## interface of InxGa1−xP (x = 0.25) with MgS1−xSex (x = 0.3125) grown on GaAs(110)
HSE06 with spin–orbit coupling results
remark: this method failed a lab check: barrier for electrons
barrier height for electrons going from In0.25Ga0.75P to MgS0.6875Se0.3125: 0.328 eV

## interface of AlxGa1−xSb (x = 0.0625) with aluminum antimonide grown on GaSb(001)
HSE06 with spin–orbit coupling results
barrier height for electrons going from Al0.0625Ga0.9375Sb to AlSb: 0.398 eV
barrier height for holes going from Al0.0625Ga0.9375Sb to AlSb: 0.418 eV
calculated bandgap of Al0.0625Ga0.9375Sb: 0.640 eV
calculated bandgap of AlSb: 1.46 eV

## interface of In0.25Al0.625Ga0.125Sb with InAs1−xSbx (x = 0.4375) grown on InAs0.5625Sb0.4375(110)
HSE06 with spin–orbit coupling results
remark: a layer has next to no gap
barrier height for electrons going from In0.25Al0.625Ga0.125Sb to InAs0.5625Sb0.4375: -1.18 eV
barrier height for holes going from In0.25Al0.625Ga0.125Sb to InAs0.5625Sb0.4375: 0.0261 eV
calculated bandgap of In0.25Al0.625Ga0.125Sb: 1.18 eV
calculated bandgap of InAs0.5625Sb0.4375: 0.0204 eV

## GaAs0.375Sb0.625/In0.25Al0.125Ga0.625As0.5Sb0.5 on InP(001)
HSE06 with spin–orbit coupling results
barrier height for electrons going from GaAs0.375Sb0.625 to In0.25Al0.125Ga0.625As0.5Sb0.5: -0.0309 eV
barrier height for holes going from GaAs0.375Sb0.625 to In0.25Al0.125Ga0.625As0.5Sb0.5: 0.0879 eV
calculated bandgap of GaAs0.375Sb0.625: 0.648 eV
calculated bandgap of In0.25Al0.125Ga0.625As0.5Sb0.5: 0.705 eV

## interface of zinc oxide with Mg0.0625Cd0.25Zn0.6875O grown on ZnO(0001)
HSE06 with spin–orbit coupling results
barrier height for electrons going from ZnO to Mg0.0625Cd0.25Zn0.6875O: -0.462 eV
calculated bandgap of ZnO: 2.47 eV
calculated bandgap of Mg0.0625Cd0.25Zn0.6875O: 1.97 eV

## GaAs/GaAs0.6875P0.3125 on GaAs(110)
HSE06 with spin–orbit coupling results
barrier height for electrons going from GaAs to GaAs0.6875P0.3125: 0.0989 eV
barrier height for holes going from GaAs to GaAs0.6875P0.3125: 0.101 eV
calculated bandgap of GaAs: 1.30 eV
calculated bandgap of GaAs0.6875P0.3125: 1.50 eV

## Al0.5Ga0.5Sb/In0.6875Al0.3125As0.8125Sb0.1875 on In0.9375Al0.0625As(001)
HSE06 with spin–orbit coupling results
barrier height for electrons going from Al0.5Ga0.5Sb to In0.6875Al0.3125As0.8125Sb0.1875: -0.871 eV
barrier height for holes going from Al0.5Ga0.5Sb to In0.6875Al0.3125As0.8125Sb0.1875: 0.407 eV
calculated bandgap of Al0.5Ga0.5Sb: 1.17 eV
calculated bandgap of In0.6875Al0.3125As0.8125Sb0.1875: 0.704 eV

## interface of SrZrxSn1−xO3 (x = 0.25) with BaxPb1−xTiO3 (x = 0.5) grown on Ba0.5Pb0.5TiO3(001)
a dielectric-dependent hybrid with spin–orbit coupling results
remark: this method failed a lab check: barrier for electrons
barrier height for electrons going from SrZr0.25Sn0.75O3 to Ba0.5Pb0.5TiO3: -1.54 eV

## interface of CdS1−xSex (x = 0.1875) with HgxZn1−xSe (x = 0.4375) grown on Zn0.125Mg0.875Se(001)
HSE06 with spin–orbit coupling results
barrier height for electrons going from CdS0.8125Se0.1875 to Hg0.4375Zn0.5625Se: -0.291 eV
barrier height for holes going from CdS0.8125Se0.1875 to Hg0.4375Zn0.5625Se: -0.643 eV
calculated bandgap of CdS0.8125Se0.1875: 1.91 eV
calculated bandgap of Hg0.4375Zn0.5625Se: 0.975 eV

## interface of Al0.3125Ga0.6875As0.9375Sb0.0625 with InxGa1−xAs (x = 0.625) grown on In0.1875Ga0.8125As(001)
HSE06 with spin–orbit coupling results
barrier height for electrons going from Al0.3125Ga0.6875As0.9375Sb0.0625 to In0.625Ga0.375As: -0.649 eV
barrier height for holes going from Al0.3125Ga0.6875As0.9375Sb0.0625 to In0.625Ga0.375As: -0.202 eV
calculated bandgap of Al0.3125Ga0.6875As0.9375Sb0.0625: 1.43 eV
calculated bandgap of In0.625Ga0.375As: 0.580 eV

## interface of Si1−xGex (x = 0.8125) with Si1−xGex (x = 0.84375) grown on Si(001)
HSE06 with spin–orbit coupling results
barrier height for electrons going from Si0.1875Ge0.8125 to Si0.15625Ge0.84375: 0.0155 eV
barrier height for holes going from Si0.1875Ge0.8125 to Si0.15625Ge0.84375: -0.0342 eV
calculated bandgap of Si0.1875Ge0.8125: 0.571 eV
calculated bandgap of Si0.15625Ge0.84375: 0.552 eV

## interface of aluminum antimonide with GaP1−xSbx (x = 0.8125) grown on GaSb(001)
HSE06 with spin–orbit coupling results
barrier height for electrons going from AlSb to GaP0.1875Sb0.8125: -0.594 eV
barrier height for holes going from AlSb to GaP0.1875Sb0.8125: -0.400 eV
calculated bandgap of AlSb: 1.46 eV
calculated bandgap of GaP0.1875Sb0.8125: 0.463 eV